First-principles data

r2SCAN predicts that layered hexagonal (held flat) Al0.83Sc0.17N with Lu on 12.5% of the cation sites (stress-free, one quasi-random Al34Sc8Lu6N48 cell) (remark: not checked against measurements) has an a-axis lattice constant of 3.438 angstrom and a unit-cell edge c of 4.327 angstrom. PBEsol gives rutile-phase TiO2 containing 1 Y in place of Ti and 1 F in place of O per 16 formula units (lowest arrangement found, stress-free, space group Cm, the ideal rutile cell's axes a ≤ b) (remark: not checked against measurements; the rutile cell can't hold a distortion that may lower it) an a-axis lattice constant of 4.624 angstrom, a b of 4.624 angstrom, a cell parameter along the c axis of 2.979 angstrom, a unit-cell volume per formula unit (V/Z) of 31.86 Å^3 and a largest cell-angle deviation Δθ_max from 90° of 0.1 degrees. r²SCAN+rVV10 gives a (001)-oriented TiO2/GeO2 superlattice in the rutile structure (1 and 3 cation planes in turn, stress-free, space group Cmmm, the ideal rutile cell's axes a ≤ b) (remark: not checked against measurements) an a-axis lattice constant of 4.450 angstrom, a b of 4.450 angstrom, a cell parameter along the c axis of 2.900 angstrom, a unit-cell volume per formula unit (V/Z) of 28.71 Å^3 and a largest cell-angle deviation Δθ_max from 90° of 0.3 degrees. When Ni2B (I4/mcm) is measured, a = 4.989, c = 4.246 Å (CuAl2 type, X-ray powder diffraction). r2SCAN gives Ni2B (space group I4/mcm, no. 140) a cell parameter a of 4.9272 angstrom and a unit-cell edge length c of 4.2122 angstrom. r2SCAN gives LaRhGe2 (space group Cmcm, no. 63) (axes c < a < b) a cell parameter a of 4.402 angstrom, a b of 17.262 angstrom and a unit-cell edge length c of 4.357 angstrom. Measurements on Rh2CuSn (Fm-3m) find a = 6.146 Å (Heusler). RPBE predicts that Heusler Rh2CuSn (space group Fm-3m, no. 225) has a cell parameter a of 6.2627 angstrom. PBEsol predicts that NaCl-type AlN with Ga substituting 66.7% of the cations (stress-free, one quasi-random Ga32Al16N48 cell) has an a-axis lattice constant of 4.166 angstrom. LDA gives zinc blende AlN with Mg on 4.17% of the cation sites and Ta on 2.08% of the cation sites (stress-free, one quasi-random Al45Mg2TaN48 cell) (remark: not checked against measurements) an a-axis lattice constant of 4.365 angstrom. r2SCAN gives In-La co-doped wurtzite AlN with 4.17% In and 4.17% La on the cation sites (stress-free, one quasi-random Al44In2La2N48 cell) (remark: not checked against measurements) an a-axis lattice constant of 3.163 angstrom and a unit-cell edge c of 5.066 angstrom. r²SCAN+rVV10 predicts that wurtzite GaN with Ca on 8.33% of the cation sites and Hf on 8.33% of the cation sites ((0001) film at 0% biaxial strain, one quasi-random Ga40Ca4Hf4N48 cell) (remark: not checked against measurements) has an a-axis lattice constant of 3.262 angstrom and a unit-cell edge c of 5.223 angstrom. r²SCAN+rVV10 predicts that wurtzite AlN with In on 8.33% of the cation sites ((0001) film at +1% biaxial strain, one quasi-random Al44In4N48 cell) (remark: not checked against measurements) has an a-axis lattice constant of 3.170 angstrom and a unit-cell edge c of 5.007 angstrom. r2SCAN predicts that Lu2Ni2In (space group P4/mbm, no. 127) has a cell parameter a of 7.256 angstrom and a unit-cell edge length c of 3.527 angstrom.